| Compound | Case | Method | Remark | Longitudinal acoustic velocity along c (open circuit) [km/s] |
|---|---|---|---|---|
| Ca and Ti co-doped wurtzite GaN (8.33% and 8.33% of cation sites, respectively) | (0001) film, ε_xx = ε_yy = 0%, single SQS cell (Ga40Ca4Ti4N48) | r²SCAN+rVV10 | not checked against measurements | 7.55 |